{"compound": "SnO5S", "space_group": "C2/c", "method": "DFT-HSE06", "net spin moment [μB per atom]": 0.00}